DFT results

Compound, Symmetry, System, Theory, Result
Mo3IrPtAl3, R3, -, mBEEF, calculated band gap 0.00 eV
Hf₂Zr₃Se₄Te₆, Cm, -4.5% axial strain in the [100] direction, rev-vdW-DF2, density of states N(E) averaged over approximately EF ± 0.4 eV 0.291 states/eV per atom; elastic strain energy 11.53 meV atom⁻¹; uniaxial stress (tension positive) -3.048 GPa